Formula, Symmetry, Functional, Result
Cs3I2Cl, P-3m1, r2SCAN+rVV10, magnitude of C_Q(Cl) 1.42 MHz; highest Cl NQR frequency 0.711 MHz
CuZrSnS4, Imma, DFT-r2SCAN, magnitude of C_Q(Zr) 12.1 MHz; highest Zr NQR frequency 3.46 MHz; tin electric field gradient (V_zz) 2.23 ×10²¹ V/m²; EFG asymmetry parameter η at the Sn site 0.48
TiAu6Al, C2/m, DFT-r2SCAN, magnitude of C_Q(Al) 4.34 MHz; highest Al NQR frequency 1.15 MHz
Ba2CuAl, Amm2, DFT-r2SCAN, magnitude of C_Q(Al) 7.56 MHz; highest Al NQR frequency 2.21 MHz
ZnRuTaO6, P4_2nm, DFT-r2SCAN, magnitude of C_Q(Ru) 13.3 MHz; highest Ru NQR frequency 3.69 MHz; tantalum electric field gradient (V_zz) 5.92 ×10²¹ V/m²; EFG asymmetry parameter η at the Ta site 0.68; magnitude of C_Q(Ta) 454 MHz; highest Ta NQR frequency 92.5 MHz
Cs2SnBr4Cl2, C2/m, r2SCAN+rVV10, magnitude of C_Q(Cl) 35.0 MHz; highest Cl NQR frequency 17.5 MHz
Cs2YbMgAs2, P-4m2, r2SCAN+rVV10, magnitude of C_Q(Mg) 5.11 MHz; highest Mg NQR frequency 1.53 MHz; arsenic electric field gradient (V_zz) -11.3 ×10²¹ V/m²; EFG asymmetry parameter η at the As site 0.70; magnitude of C_Q(As) 84.6 MHz; highest As NQR frequency 45.7 MHz
ZnTaNbO6, P-31c, DFT-r2SCAN, magnitude of C_Q(Ta) 1119 MHz; highest Ta NQR frequency 240 MHz; niobium electric field gradient (V_zz) 5.44 ×10²¹ V/m²; EFG asymmetry parameter η at the Nb site 0.00; magnitude of C_Q(Nb) 42.1 MHz; highest Nb NQR frequency 7.02 MHz